First-principles data

According to r2SCAN+rVV10, Ba5RhSb2 in Pbam has an energy of formation of -0.94 eV per atom.